Q: What does DFT-PBEsol give for tetragonal BNO4 (space group I-4)?
A: The bulk modulus K is 121 GPa.

Task: estimate the DFT-PBEsol result for cubic ZnO (space group F-43m).
Answer: lattice thermal conductivity at 300 K, averaged over x, y and z 51.13 W/(m·K) and average lattice thermal conductivity of the isotopically pure crystal at 300 K 57.42 W/(m·K)
When ZnO (hexagonal, P63mc) is measured, the thermal conductivity is 54 W/(m K) (300 K, mean over crystal axes).

Q: What does DFT-PBEsol give for tetragonal LiZnPS4 (space group I-4)?
A: The enthalpy of formation is -0.68 eV atom⁻¹.

Q: What does DFT (LDA) give for CaCuSe2 (space group P4/mmm)?
A: The lowest zone-centre optic mode frequency (negative when imaginary) is -65.61 cm-1.

Q: What does PBEsol on HSE06 bands + SOC give for zinc-blende AlAs (space group F-43m) (at 8 GPa)?
A: The electron mobility averaged over all directions at 300 K is 600.0 cm²/Vs and the hole mobility at 300 K averaged over x, y and z is 209.0 cm²/Vs.
As measured, AlAs (zincblende, F-43m) at ambient pressure has an electron mobility of 280 cm²/(V s) (300 K) and a hole mobility of 200 cm²/(V s) (300 K, intrinsic).

Q: What does PBEsol+D3(BJ) give for antifluorite Mg2Si?
A: The computed direct band gap is 2.107 eV.
Experiment gives it a smallest direct gap of 2.17 eV.

Task: estimate the DFT-PBEsol result for cubic Au3Pd (space group Pm-3m) (keeping the Au3Cu lattice) (remark: doubtful).
Answer: D(E) averaged from about 0.2 eV below to about 0.2 eV above EF 0.323 states/eV per atom

Task: estimate the DFT-PBEsol result for rocksalt CaO.
Answer: hole effective mass mh* harmonically averaged over directions 0.823 m₀, shear modulus (VRH average) 80.18 GPa, polycrystalline Young's modulus (Hill) 195.4 GPa, elastic constant C11 228.9 GPa and elastic constant C12 59.28 GPa
Experiment gives it a shear modulus of 81 GPa (rock salt, 298 K, Hill average of single-crystal constants, ultrasonic pulse), a Young's modulus of 181 GPa (polycrystal, 273 K), a C11 of 220.5 GPa (single crystal, 300 K, resonant ultrasound spectroscopy) and a C12 of 60 GPa (lime, single crystal, 298 K).